First-principles data

When SnZnO$_2$ in P4mm, #99 is calculated with PBE+D3(BJ) (remark: doubtful), the electron effective mass is 0.32 m₀.

When H2CdGeO4 in Pm (-2% biaxial strain in the (001) plane) is calculated with PBE+D3(BJ), the electron effective mass is 0.27 m₀.

When InSc$_5$N$_6$ in P$\bar{6}$m2, #187 is calculated with DFT-PBEsol, the electron effective mass is 0.58 m₀.

When La$_4$Y$_2$O$_9$ in C2/m, #12 is calculated with DFT-PBEsol, the electron effective mass is 1.21 m₀.

When ZrGeO$_4$ in Pmn2$_1$, #31 (+3% biaxial strain in the (100) plane, other dimensions held) is calculated with AM05, the electron effective mass is 0.34 m₀.

When HfZr$_3$S$_8$ in Amm2, #38 is calculated with rSCAN, the electron effective mass is 0.23 m₀.

When Zn$_2$SSe in P$\bar{4}$m2, #115 (-1.5% biaxial strain in the (110) plane) is calculated with DFT-PBE, the electron effective mass is 0.13 m₀.

When InAl$_4$BN$_6$ in P3m1, #156 is calculated with DFT (LDA), the electron effective mass is 0.46 m₀.

When Pb$_3$HfZrTiO$_9$ in P3m1, #156 is calculated with DFT-r2SCAN (remark: doubtful), the electron effective mass is 1.54 m₀.

We ran DFT-r2SCAN on CsKGe$_2$Br$_6$ in Pm, #6 and found that its electron effective mass is 0.59 m₀.

When Y$_2$Si$_3$P$_4$O$_3$ in P$\bar{4}$2$_1$m, #113 is calculated with DFT-PBE, the electron effective mass is 0.63 m₀.

We ran DFT-PBE on BaSrTi2O6 in Pm and found that its electron effective mass is 0.65 m₀.

We ran DFT-r2SCAN on SiO2 in Fddd and found that its electron effective mass is 0.52 m₀. In experiments on SiO2 (amorphous), the electron mass is 0.5 m_e (film, tunnelling effective mass, thermally grown thin oxide, Fowler-Nordheim tunnelling).

We ran DFT-PBE on Cs2NaAlCl6 (cesium sodium aluminum chloride) in Fm-3m and found that its electron effective mass is 0.43 m₀.

We ran DFT (LDA) on Sc$_2$InAlO$_6$ in P$\bar{6}$m2, #187 (at 16 GPa) and found that its electron effective mass is 0.63 m₀.

When ilmenite-type MgGeO$_3$ is calculated with GLLB-SC, the electron effective mass is 0.41 m₀.

We ran DFT-PBEsol on HfZr$_2$TiO$_8$ in Pm, #6 (+1.2% biaxial strain in the (001) plane) (remark: doubtful) and found that its electron effective mass is 3.03 m₀.

We ran DFT (LDA) on Ba$_2$HfZrO$_6$ in P4/mmm, #123 (at 6 GPa) and found that its electron effective mass is 0.46 m₀.

When Sc$_3$GaAlN$_5$ in R3m, #160 is calculated with DFT-PBE, the electron effective mass is 0.40 m₀.

When GaAlP2 in Cm is calculated with PBEsol+D3(BJ) (remark: doubtful), the electron effective mass is 0.34 m₀.

We ran DFT-r2SCAN on W$_2$MoO$_9$ in Cmmm, #65 (remark: doubtful) and found that its electron effective mass is 0.25 m₀.

We ran DFT-PBE on Hf$_3$ZrO$_8$ in Amm2, #38 (-1.6% uniaxial strain along [100]) and found that its electron effective mass is 0.87 m₀.

When AlB$_3$N$_2$P$_2$ in Pmm2, #25 is calculated with r2SCAN+rVV10, the electron effective mass is 0.48 m₀.

When KScHf$_2$O$_6$ in Pmm2, #25 is calculated with DFT-r2SCAN, the electron effective mass is 0.97 m₀.

When Fe$_2$Se$_3$O$_9$ in P6$_3$/m, #176 (+3% uniaxial strain along [0001]) is calculated with DFT-PBEsol (remark: not the ground state), the electron effective mass is 1.77 m₀.

We ran PBEsol+D3(BJ) on Ga$_3$Al$_3$P$_4$As$_2$ in Pmm2, #25 (remark: doubtful) and found that its electron effective mass is 0.33 m₀.

We ran DFT-r2SCAN on Na$_4$ZnPAs in R3m, #160 and found that its electron effective mass is 0.21 m₀.

When MgZnO$_2$ in Cm, #8 (+1.5% uniaxial strain along [001]) is calculated with PW91, the electron effective mass is 0.26 m₀.

When AlBN$_2$ in P$\bar{4}$m2, #115 (-2% biaxial strain in the (100) plane) is calculated with DFT-r2SCAN, the electron effective mass is 0.41 m₀.

We ran DFT-r2SCAN on tetragonal WO$_3$ in P4/ncc, #130 (+3.6% biaxial strain in the (001) plane) (remark: doubtful) and found that its electron effective mass is 0.27 m₀. As measured, unstrained WO3 (P21/c) has an electron mass of 0.9 m_e (298 K, approximate value).

When an atomically thin sheet of SnS (on the lattice of SnSe) is calculated with DFT-PBEsol, the electron effective mass is 0.19 m₀.

We ran DFT-r2SCAN on ZrTe$_2$O$_8$ in P$\bar{3}$m1, #164 and found that its electron effective mass is 0.60 m₀.